First-principles data

compound & system & theory & 2-atom average of the Mg net atomic charge (Bader) at 4.6 Å from the defect center [e] \\
\hline
periclase (MgO) & (F_O–H_i) defect complex, charge 0 & r2SCAN meta-GGA & 1.67 \\